crystal  symmetry  theory  atomic volume [Å3/atom]
MgLa2Co2  C2/m  PET-OMat-S (machine-learned potential)  22.2